Computed values

Q: What does DFT-HSE06 give for the (10-10) surface of Zr6Al2P [P-62m] (6.5 Å film)?
A: The density of states within about 0.2 eV of the Fermi level is 1.067 states/eV per atom.

Q: What does DFT-PBEsol give for a neutral N interstitial in Pd6AgBi [P4/mmm] (32-atom cell) (remark: doubtful: the average over energy may be far from the value at the Fermi level itself, and can even change the other way)?
A: The density of states within about 0.4 eV of the Fermi level is 0.671 states/eV per atom.